YbZr(PO₄)₂ in C2 was studied in r2SCAN, where its net magnetic moment equals 0.02 μB/atom.
MnFe in Imma was studied in r2SCAN, where its field gradient Vzz (Mn) equals 1.02 ×10²¹ V/m², its field gradient's asymmetry (Mn) equals 0.11, its quadrupole coupling size (Mn) equals 8.14 MHz, its highest NQR line (Mn) equals 2.43 MHz, its field gradient Vzz (Fe) equals -1.53 ×10²¹ V/m² and its field gradient's asymmetry (Fe) equals 0.53.
Tl₃ZnMn₂F₉ in P3̄m1 was studied in HSE06, where its calculated least direct gap equals 4.54 eV and its calculated band gap with spin-orbit coupling equals 4.35 eV.
Within r2SCAN, MgIn2Sn5 in Imm2 is found to have an absorption of a small sphere in water (400 to 700 nm) of 4.7 μm²/μm³ and an absorption of a small sphere in water (700 to 1350 nm) of 1.2 μm²/μm³.